First-principles data

At the PBEsol level, rhombohedral MgCrO3 [No. 148] shows a formation energy from the elements of -2.26 eV atom⁻¹.